Computed values

## TaNbN2 (space group Pc, #7)
HSE06@PBE results
calculated band-gap energy: 0.9 eV